{"compound": "orthorhombic TiNbMo₆ intermetallic", "space_group": "Amm2", "system": "point defect Vac_Mo× (site 4 of 4), 32-atom cell", "method": "rVV10", "density of states within about 0.4 eV of the Fermi level [states/eV per atom]": 0.742}
{"compound": "cubic UNi₄Al intermetallic", "space_group": "F4̄3m", "system": "point defect In_Al, 1 in 4", "method": "DFT-LDA", "density of states within about 0.4 eV of the Fermi level [states/eV per atom]": 1.627}
{"compound": "ScTiIrNi", "space_group": "F-43m", "method": "r²SCAN", "density of states within about 0.4 eV of the Fermi level [states/eV per atom]": 0.832}
{"compound": "tetragonal hafnium nickel silicide Hf₂NiSi₂", "space_group": "P4/mbm", "method": "HSE", "density of states within about 0.4 eV of the Fermi level [states/eV per atom]": 0.271, "shear modulus (Hill average) [GPa]": 103.1, "Young's modulus (Hill average) [GPa]": 256.8, "elastic constant C11 [GPa]": 255.7, "elastic constant C12 [GPa]": 111.5, "elastic constant C13 [GPa]": 125.8}